Calculated properties

We ran transition-state theory on rev-vdW-DF2//r²SCAN+rVV10 (no better than guessing on published processes) on the initial uptake of MoCl5 after the inhibitor 3-hexyne (100 Pa; a layer with a one-molecule gap in each cell wherever it stays) on bare Cu(111) surface relative to amorphous SiO2 with 4.1 OH nm⁻² (gas-phase precursor at a pressure of 10 Pa) (remark: this method missed its lab check on sticking probabilities; first steps on ideal surfaces, not a film's selectivity; one patch of a glass that a learned potential made; the slab has a lower form; this approach missed its lab check on selectivity; uptake on Cu(111) may be too high; uptake on SiO2 may be too low) and found that its log10 of the uptake rate ratio of Cu(111) to SiO2 at 250 °C is 2.0, its log10 of the uptake rate ratio of Cu(111) to SiO2 at 400 °C is 2.5 and its log10 of the uptake rate ratio of Cu(111) to SiO2 at 550 °C is 1.9.